First-principles data

crystal; symmetry; functional; net spin moment [μ_B/atom]
SrFeSnBi; I4/mmm; GGA-PBE; 0.00